{"formula": "Ru3PtPd2Si3", "sg": "Pm", "case": "neutral Si-on-Pd antisite (3-fold site), 36-atom cell, from the pure elements", "xc": "MACE-MPA-0 (machine-learned potential)", "remark": "doubtful: it relaxed to a cell whose proportions differ from the given one's by over 8%", "formation energy [eV]": -0.2}